Computed values

Task: estimate the PBEsol+DMFT at 600 K with a fixed double counting result for tetragonal La1 Mn1 Si1 (space group No. 129) (double counting: fixed, kelvin: 600).
Answer: magnetic-ion character at the poorer band edge in DMFT, set to 0 if gapless or if a wide band determines the gap 0.0 %

Task: estimate the r²SCAN result for tetragonal O7 Ra2 Si2 Zn1 (space group No. 113).
Answer: heat of formation -2.93 eV atom⁻¹